Calculated properties

zinc-blende GeSi (space group F-43m), substitutional lithium impurity at the germanium site (Li_Ge) / DD-RSH-CAM (remark: not converged with the cell's size; a charge may not be stable) / (−1/+1) defect level above the top of the valence band 0.05 eV / (−1/+1) defect level below the bottom of the conduction band 0.96 eV / (−2/−1) defect level above the top of the valence band 0.77 eV / (−2/−1) defect level below the bottom of the conduction band 0.24 eV
4H-SiC (space group P63mc), In on Si's site, in its lowest form at each charge / HSE06 (remark: not checked against measurements) / (−1/0) defect level above the top of the valence band 0.48 eV / d(E_T − E_V)/dp, 0/-1 level 2 meV/GPa / d(E_C − E_T)/dp, 0/-1 level 0 meV/GPa
Ge adatom on free-standing monolayer 2H-WS2 / rev-vdW-DF2 (remark: such values missed their lab check) / (+1/+2) defect level above the top of the valence band -0.25 eV / (+1/+2) defect level below the bottom of the conduction band 2.11 eV / ε(+2/+1) vs. vacuum -6.18 eV / (0/+1) defect level above the top of the valence band 0.68 eV / (0/+1) defect level below the bottom of the conduction band 1.19 eV / ε(+1/0) vs. vacuum -5.25 eV
β-trisilicon tetranitride (space group P6_3/m), substitutional phosphorus impurity at the silicon site neighboring a substitutional phosphorus impurity at the silicon site (P_Si–P_Si), most stable geometry for each charge state / r²SCAN (remark: the pair may not be bound; not checked against measurements) / (0/+2) defect level above the top of the valence band 2.22 eV / d(E_T − E_V)/dp, +2/0 level 13 meV/GPa / d(E_C − E_T)/dp, +2/0 level 1 meV/GPa
interstitial S inside the layer in free-standing monolayer MoSSe (Janus 2H) / rev-vdW-DF2 (remark: the same atoms are lower as another defect; such values missed their lab check) / (+1/+2) defect level above the top of the valence band -0.39 eV / (+1/+2) defect level below the bottom of the conduction band 2.00 eV / ε(+2/+1) vs. vacuum -6.25 eV / (0/+1) defect level above the top of the valence band 0.22 eV / (0/+1) defect level below the bottom of the conduction band 1.39 eV / ε(+1/0) vs. vacuum -5.64 eV
HfO2 (space group Pca21), C on O's site next to C on O's site, in its lowest form at each charge / DD-r2SCAN (remark: not checked against measurements) / (+1/+2) defect level above the top of the valence band 3.79 eV / d(E_T − E_V)/dp, +2/+1 level -8 meV/GPa / d(E_C − E_T)/dp, +2/+1 level 19 meV/GPa
AlN (aluminium nitride), substitutional carbon impurity at the nitrogen site (C_N), M_tot = 0 μ_B at q = +3, M_tot = 1 μ_B at q = +2 / HISS (remark: one charge is never the lowest (negative U); the spin is unsure; this method missed its lab check) / (+2/+3) defect level above the top of the valence band 0.92 eV / (+2/+3) defect level below the bottom of the conduction band 5.70 eV
zinc-blende boron nitride, substitutional manganese impurity at the boron site (Mn_B), most stable geometry for each charge state / DD-r2SCAN (remark: the spin is unsure; not checked against measurements) / (0/+1) defect level above the top of the valence band 1.91 eV / d(E_T − E_V)/dp, +1/0 level 13 meV/GPa / d(E_C − E_T)/dp, +1/0 level -9 meV/GPa
N-for-O substitution in amorphous In-Ga oxide with 3 In to every 1 Ga, at the oxygen site with four indium nearest neighbours at 2.13, 2.21, 2.31 and 2.64 Å prior to defect formation / r²SCAN (remark: a learned potential made the glass; not checked against measurements, and a related check on crystals missed; one site in one model) / (−1/+1) defect level above the top of the valence band 1.02 eV
bixbyite In2O3 (space group Ia-3), interstitial K / DD-RSH-CAM + a hydrogenic model with r2SCAN's band mass (remark: a lower state may be missing; the host's gap may be too wide; this method missed its lab check) / (0/+1) defect level above the top of the valence band 3.65 eV / (0/+1) defect level below the bottom of the conduction band 0.03 eV
Fe interstitial inside the layer of free-standing monolayer 1T-SnS2 / HSE06 (remark: the same atoms are lower as another defect; such values missed their lab check) / (0/+1) defect level above the top of the valence band 1.73 eV / (0/+1) defect level below the bottom of the conduction band 0.79 eV / ε(+1/0) vs. vacuum -5.71 eV
InGaZnO4 (indium gallium zinc oxide) (space group P2/m), substitutional tin impurity at the gallium site neighboring a substitutional lithium impurity at the zinc site (Sn_Ga–Li_Zn), ordered cation arrangement, most stable geometry at each charge q / HSEsol (remark: the pair may not be bound; one charge would lose its carrier to a band; not checked against measurements) / (+1/+2) defect level above the top of the valence band -0.08 eV / d(E_T − E_V)/dp, +2/+1 level -26 meV/GPa / d(E_C − E_T)/dp, +2/+1 level 49 meV/GPa
2H-moly disulfide (space group P6_3/mmc), substitutional scandium impurity at the molybdenum site (Sc_Mo) / r2SCAN+rVV10 with HSE06 band edges (remark: less sure for a partly filled d or f shell; this method missed its lab check) / (−1/0) defect level above the top of the valence band 0.18 eV / (−1/0) defect level below the bottom of the conduction band 1.29 eV / (−2/−1) defect level above the top of the valence band 0.94 eV / (−2/−1) defect level below the bottom of the conduction band 0.54 eV
GaN (gallium mononitride), magnesium at an interstitial site (Mg_i) / DD-RSH-CAM + a hydrogenic model with r2SCAN's band mass (remark: a lower state may be missing; this method missed its lab check) / (+1/+2) defect level above the top of the valence band 3.52 eV / (+1/+2) defect level below the bottom of the conduction band 0.11 eV / (0/+1) defect level above the top of the valence band 3.61 eV / (0/+1) defect level below the bottom of the conduction band 0.03 eV
monoclinic zirconium(IV) oxide, hydrogen at an interstitial site (H_i), net spin moment: 1 μB for charge 0, 0 μB for charge -1, metastable defect configuration for charge 0 / r²SCAN (remark: one charge is never the lowest (negative U); this method missed its lab check) / (−1/0) defect level above the top of the valence band 1.89 eV / (−1/0) defect level below the bottom of the conduction band 2.26 eV
HfZrO4 (hafnium zirconate) (space group P2_1), substitutional phosphorus impurity at the hafnium site (P_Hf), chemically ordered alloy / HSE06 (remark: the host's gap may be too narrow; this method missed its lab check) / (−1/+1) defect level above the top of the valence band 3.37 eV / (−1/+1) defect level below the bottom of the conduction band 2.38 eV
S-for-Ge substitution in suspended single-layer GeS with puckered (phosphorene-like) structure / r2SCAN+rVV10 (remark: the same atoms are lower as another defect; one charge is never the lowest in HSE06 (negative U); such values missed their lab check) / (−1/0) defect level above the top of the valence band 1.32 eV / (−1/0) defect level below the bottom of the conduction band 0.66 eV / ε(0/-1) vs. vacuum -4.01 eV
Si2ON2 (space group Cmc21), Re on Si's site / r2SCAN with HSE06 band edges (remark: spin-orbit coupling matters here, and is left out; less sure for a partly filled d or f shell; the host's gap may be too narrow) / (+1/+2) defect level above the top of the valence band 1.06 eV / (+1/+2) defect level below the bottom of the conduction band 5.56 eV / (0/+1) defect level above the top of the valence band 2.86 eV / (0/+1) defect level below the bottom of the conduction band 3.76 eV / (−2/0) defect level above the top of the valence band 4.55 eV / (−2/0) defect level below the bottom of the conduction band 2.06 eV
alpha-quartz SiO2 (space group P3221), Ag on Si's site, in its lowest form at each charge / DD-r2SCAN (remark: not checked against measurements) / (−1/0) defect level above the top of the valence band 4.03 eV
zinc-blende InP (space group F-43m), F on P's site / HSE06 (remark: a lower state may be missing) / (0/+2) defect level above the top of the valence band 0.71 eV / (0/+2) defect level below the bottom of the conduction band 0.70 eV
N-for-O substitution in amorphous In-Zn oxide with 1 In to every 3 Zn, at the oxygen site with four zinc nearest neighbours at 1.96, 1.96, 2.00 and 2.05 Å prior to defect formation / HSE06 (remark: a learned potential made the glass; not checked against measurements, and a related check on crystals missed; one site in one model) / (−1/+1) defect level above the top of the valence band 1.18 eV
Se_P in free-standing monolayer phosphorene / dielectric-dependent range-separated hybrid r2SCAN (remark: such values missed their lab check) / (0/+1) defect level above the top of the valence band 0.58 eV / (0/+1) defect level below the bottom of the conduction band 1.57 eV / ε(+1/0) vs. vacuum -5.18 eV / (−1/0) defect level above the top of the valence band 1.80 eV / (−1/0) defect level below the bottom of the conduction band 0.35 eV / ε(0/-1) vs. vacuum -3.96 eV
ferroelectric lithium metaniobate, tungsten at an interstitial site (W_i) / r2SCAN with HSE06 band edges (remark: a lower state may be missing; spin-orbit coupling matters here, and is left out; less sure for a partly filled d or f shell; the host's gap is unsure; the guest may have taken a host atom's site) / (0/+2) defect level above the top of the valence band 4.03 eV / (0/+2) defect level below the bottom of the conduction band 1.00 eV
Co substitutional at the Pt site of freestanding single-layer 1T-PtSe2 / rev-vdW-DF2 (remark: its spin or shape changed in this method; such values missed their lab check) / (−1/0) defect level above the top of the valence band 0.53 eV / (−1/0) defect level below the bottom of the conduction band 0.77 eV / ε(0/-1) vs. vacuum -5.33 eV
diamond-cubic Ge (space group Fd-3m), Ti on Ge's site, in its lowest form at each charge / r²SCAN / (−1/0) defect level above the top of the valence band 0.36 eV / d(E_T − E_V)/dp, 0/-1 level 8 meV/GPa / d(E_C − E_T)/dp, 0/-1 level 38 meV/GPa; vs experiment: Ge (Fd-3m): defect level above the valence band = 0.028 eV (for Ti, single acceptor 0/-, substitutional, corrected for Poole-Frenkel effect, DLTS)
diamond (carbon), yttrium substitutional (Y_C) / G0W0 from r2SCAN + r2SCAN relaxation energies (remark: not converged with the cell's size; less sure for a partly filled d or f shell; the host's gap may be too narrow; not checked against measurements) / (0/+1) defect level above the top of the valence band 1.36 eV / (−1/0) defect level above the top of the valence band 2.74 eV
osmium atom replacing molybdenum in a free-standing 2H-MoSe2 monolayer / r2SCAN+rVV10 + SOC (remark: such values missed their lab check) / (+1/+2) defect level above the top of the valence band -0.21 eV / (+1/+2) defect level below the bottom of the conduction band 1.67 eV / ε(+2/+1) vs. vacuum -5.69 eV / (0/+1) defect level above the top of the valence band 0.56 eV / (0/+1) defect level below the bottom of the conduction band 0.90 eV / ε(+1/0) vs. vacuum -4.92 eV
Si (elemental silicon), osmium at an interstitial site (Os_i), most stable geometry for each charge state / HSE06 / (+1/+2) defect level above the top of the valence band 0.02 eV / d(E_T − E_V)/dp, +2/+1 level -3 meV/GPa / d(E_C − E_T)/dp, +2/+1 level -15 meV/GPa
MgO (magnesium monoxide), substitutional hafnium impurity at the magnesium site (Hf_Mg) / DD-RSH-CAM (remark: spin-orbit coupling matters here, and is left out; less sure for a partly filled d or f shell; the host's gap may be too wide) / (+1/+2) defect level above the top of the valence band 6.92 eV / (+1/+2) defect level below the bottom of the conduction band 1.61 eV / (0/+1) defect level above the top of the valence band 7.82 eV / (0/+1) defect level below the bottom of the conduction band 0.70 eV
Pb2ZrTiO6 (lead zirconate titanate 50/50) (space group R3m), chromium at an interstitial site (Cr_i) / HSE06 (remark: a lower state may be missing; less sure for a partly filled d or f shell; the host's gap is unsure; this method missed its lab check) / (+3/+4) defect level above the top of the valence band 0.64 eV / (+3/+4) defect level below the bottom of the conduction band 3.29 eV / (+2/+3) defect level above the top of the valence band 1.94 eV / (+2/+3) defect level below the bottom of the conduction band 1.99 eV
sapphire (aluminum(III) oxide), cobalt at an interstitial site (Co_i), M_tot = 3 μ_B at q = +2, M_tot = 2 μ_B at q = +1 / r²SCAN (remark: this method missed its lab check) / (+1/+2) defect level above the top of the valence band 2.60 eV / (+1/+2) defect level below the bottom of the conduction band 4.55 eV
Re on W's site in free-standing monolayer WSe2 (2H) under 4% biaxial tension / rev-vdW-DF2 (remark: depends on the cell's size; such values missed their lab check) / (0/+1) defect level above the top of the valence band 0.61 eV / (0/+1) defect level below the bottom of the conduction band 0.48 eV / ε(+1/0) vs. vacuum -4.81 eV / (−1/0) defect level above the top of the valence band 1.30 eV / (−1/0) defect level below the bottom of the conduction band -0.21 eV / ε(0/-1) vs. vacuum -4.12 eV